Computed values

Formula & Symmetry & Case & Theory & Result \\
\hline
ScGaO3 & Cm & on the lattice of ScAlO3 & PBEsol & average nearest-neighbor distance 1.901 Å; average distance from the Ga site to its first coordination shell 1.946 Å \\
YAlSi$_2$O$_7$ & C2, #5 & at the lattice parameters of YScSi$_2$O$_7$ & PBE & average nearest-neighbor distance 1.755 Å; average Al-site bond length (6 nearest neighbors) 2.050 Å \\
CZTS (Cu$_2$ZnSnS$_4$) & I$\bar{4}$, #82 & (001) biaxial strain, ε$_∥$ = -2.4%, ε$_⊥$ = 0 & r²SCAN & average nearest-neighbor distance 2.283 Å; shortest S–neighbor distance in the first coordination shell 2.259 Å; maximum first-shell S–neighbour separation r$_{max}$ 2.409 Å \\
platinum diselenide (PtSe$_2$) & - & two-dimensional structure, biaxial in-plane strain ε = +3% & PBEsol & average nearest-neighbor distance 2.523 Å; separation of the outermost nuclei along the surface normal 2.473 Å; shortest Pt–neighbor distance in the first coordination shell 2.523 Å; maximum first-shell Pt–neighbour separation r$_{max}$ 2.523 Å \\
SnSi$_3$S$_8$ & C2, #5 & sheared by +5.4% between the [010] and [001] axes & PBE & average nearest-neighbor distance 2.172 Å; shortest Si–neighbor distance in the first coordination shell 2.134 Å; maximum first-shell Si–neighbour separation r$_{max}$ 2.172 Å \\
Mo$_4$STe$_7$ & Pm, #6 & sheared by +3.6% between the [100] and [001] axes & rev-vdW-DF2 & average nearest-neighbor distance 2.649 Å; shortest Te–neighbor distance in the first coordination shell 2.715 Å; maximum first-shell Te–neighbour separation r$_{max}$ 2.760 Å \\
Co$_4$NiSi$_{10}$ & R$\bar{3}$m, #166 & sheared by +3% between the [1$\bar{1}$00] and [0001] axes & r²SCAN & average nearest-neighbor distance 2.285 Å; shortest Ni–neighbor distance in the first coordination shell 2.309 Å; maximum first-shell Ni–neighbour separation r$_{max}$ 2.360 Å \\
Mg$_2$ZnO$_3$ & P3m1, #156 & (0001) biaxial strain, ε$_∥$ = +1.6%, ε$_⊥$ = 0 & LDA & average nearest-neighbor distance 1.975 Å; shortest O–neighbor distance in the first coordination shell 1.966 Å; maximum first-shell O–neighbour separation r$_{max}$ 1.993 Å \\
bismuth oxyselenide (Bi$_2$O$_2$Se) & I4/mmm, #139 & at the lattice parameters of Y$_2$O$_2$Se & PBEsol & average nearest-neighbor distance 2.461 Å; average Bi-site bond length (4 nearest neighbors) 2.283 Å \\
β′-AgZn & Pm-3m & +2% biaxial strain in the (001) plane, other dimensions held & r²SCAN & average nearest-neighbor distance 2.758 Å; shortest Zn–neighbor distance in the first coordination shell 2.758 Å; maximum first-shell Zn–neighbour separation r$_{max}$ 2.758 Å \\
Mg$_2$TiGeO$_6$ & R3, #146 & (0001) biaxial strain, ε$_∥$ = +1.5%, ε$_⊥$ = 0 & PBEsol & average nearest-neighbor distance 1.921 Å; shortest Ge–neighbor distance in the first coordination shell 1.869 Å; maximum first-shell Ge–neighbour separation r$_{max}$ 2.007 Å \\
Ta$_2$Mo$_2$S$_7$Se & P3m1, #156 & (0001) biaxial strain, ε$_∥$ = +1.5%, ε$_⊥$ = 0 & PBE+D3(BJ) & average nearest-neighbor distance 2.456 Å; shortest Se–neighbor distance in the first coordination shell 2.539 Å; maximum first-shell Se–neighbour separation r$_{max}$ 2.539 Å \\